Crystal & Space group & Case & Theory & Remark & Result \\
\hline
Co$_4$Mn & I4/m & (1 0 1) facet, film thickness 8.7 Å & HISS & doubtful & work function 3.91 eV \\
Rh$_9$TaPu$_2$ & P$\bar{3}$m1 & (0001) facet, film thickness 20.4 Å & r2SCAN & - & work function 3.95 eV \\
Pt$_2$MgSrSi$_2$ & P$\bar{3}$m1 & (11$\bar{2}$0) facet, film thickness 8.5 Å & r2SCAN+D3(BJ)-ATM+SOC & doubtful & density of states within about 0.2 eV of the Fermi level 0.239 states/eV per atom \\
ScBaAs & P4/nmm & (1 0 1) facet, film thickness 15.9 Å & r2SCAN & - & density of states within about 0.2 eV of the Fermi level 0.944 states/eV per atom \\
In$_2$CuAgSe$_4$ & I$\bar{4}$2m & - & r2SCAN+D3(BJ) & - & volume 25.8 Å³ per atom \\
GaRh$_2$CaSi & I4mm & In replacing Ga (In$_{\mathrm{Ga}}$), sublattice concentration 1/5 & PBEsol & - & density of states within about 0.4 eV of the Fermi level 0.402 states/eV per atom \\
CdMgI$_4$ & P2/m & - & SevenNet-0+D3(BJ) (machine-learned potential) & - & energy of formation -1.14 eV per atom \\
Zr$_2$Hf$_6$N & Fm$\bar{3}$m & - & HSE06 & doubtful: it includes the strain energy of another functional's geometry & energy of formation -0.35 eV per atom \\
Hf3Ta2S3Se7 & P3m1 & neutral Se vacancy (site 7 of 7), 45-atom cell & HSE06+D3(BJ) & - & density of states within about 0.4 eV of the Fermi level 0.361 states/eV per atom \\
SnGe$_4$Si$_9$ & R3m & neutral Si on the Ge site (Si$_{\mathrm{Ge}}$) (next to 1 Si and 3 Sn), 42-atom supercell & r2SCAN+SOC & - & density of states within about 0.4 eV of the Fermi level 0.063 states/eV per atom \\
NiCaPN & - & slab model of the (100) surface, film thickness ~7 Å, plane indexed on the ordered lattice & WC & - & theoretical band gap 0.00 eV \\
titanium trisulfide & P2$_1$/m & Pt replacing S (Pt$_{\mathrm{S}}$) (site 1 of 3), sublattice concentration 1/24 & HSE06 & doubtful: it includes the strain energy of another functional's geometry & substitution energy 0.86 eV \\
zinc germanium arsenide & P$\bar{4}$m2 & Ga replacing Ge (Ga$_{\mathrm{Ge}}$), sublattice concentration 1/8 & r2SCAN & - & lattice constant a 3.972 Å; lattice constant c 5.697 Å; mean distance from the doped site to its 4 nearest neighbours 2.465 Å; change in volume per atom -0.244 % \\
strontium pyrotantalate & C2/m & - & OFR2 & doubtful & hole mass (harmonic mean over directions) 1.729 m_e \\
Hf$_3$Fe$_2$Si$_4$ & C2/m & neutral Fe vacancy defect (Vac$_{\mathrm{Fe}}$), 36-atom supercell & PBEsol & - & density of states within about 0.4 eV of the Fermi level 0.529 states/eV per atom \\
Sr2Pt3Sn & R-3m & neutral H interstitial, 24-atom cell & r2SCAN & - & largest shift of a host atom 0.134 Å \\
SnTiHf$_2$S$_8$ & C2/m & 2D form, 1L & r2SCAN+D3(BJ) & - & cleavage energy 0.33 J/m² \\
In$_4$AgRh$_5$ & P4/mmm & (1 1 0) facet, film thickness 9.0 Å & r2SCAN & - & density of states within about 0.2 eV of the Fermi level 0.664 states/eV per atom \\
BiScMg$_2$O$_6$ & R3 & - & LC-ωPBE & doubtful & theoretical widest gap near the Fermi level 9.532 eV \\
ReLaK$_2$N$_4$ & I$\bar{4}$ & - & PET-OMat-S (machine-learned potential) & doubtful: it relaxed to a cell whose proportions differ from the given one's by over 8% & lowest optical phonon at the zone centre (negative if imaginary) 64.63 cm⁻¹ \\
Al2PSb & I-42d & Se substituting for Sb, 1 in 10 & WC & doubtful: it includes the strain energy of another functional's geometry & substitution energy -0.41 eV \\
RhPt2Ni2Al5 & - & (110) film, about 8 Å thick (on the ordered crystal's own axes), with Co for the outermost Pt & r2SCAN & doubtful & work function 4.82 eV \\
CrTa$_8$ & I4/mmm & - & r2SCAN+rVV10+SOC & - & density of states within about 0.4 eV of the Fermi level 1.212 states/eV per atom \\
Cu3NiAl6 & Amm2 & - & OFR2 & - & volume 13.4 Å³ per atom \\
HfTi3Mn2 & P4/mmm & - & PBEsol+DMFT & - & largest lasting moment of a d shell in the paramagnet 0.320 μB; largest instantaneous moment of a d shell 1.880 μB; mass enhancement of the quasiparticles 1.238 \\
BiLa$_2$O$_5$ & P1 & neutral native O interstitial (O$_{\mathrm{i}}$), 32-atom supercell & PBEsol0 & - & theoretical widest gap near the Fermi level 3.154 eV; theoretical gap between filled and empty levels 3.154 eV \\
MoSnPtS$_6$ & P312 & 2D form, number of layers: 3 & HSE06 & doubtful: the cells may differ in a second way, such as a distortion that only some of them made, so their differences needn't come from the stated change & ionization potential 5.94 eV \\
PdCoGe & P-62m & neutral Co-on-Ge antisite (next to 3 Co, 2 Ge and 6 Pd), 27-atom cell, from the pure elements & MACE-MPA-0 (machine-learned potential) & not the ground state & defect formation energy 1.02 eV \\
Nb$_{2}$FePd & No. 123 & (110) surface, 6.0 Å film & PBEsol & - & surface energy 2.34 J/m² \\
BiSbSeTe$_2$ & R$\bar{3}$m & - & rVV10 & - & theoretical band gap 0.00 eV \\
RhTiAs & P$\bar{6}$2m & (10$\bar{1}$0) facet, film thickness 5.6 Å & PET-OMAD-S (machine-learned potential) & - & surface energy 1.95 J/m² \\
Ir$_3$Nb & Pm$\bar{3}$m & - & LDA (VWN) & - & density of states within about 0.4 eV of the Fermi level 0.457 states/eV per atom \\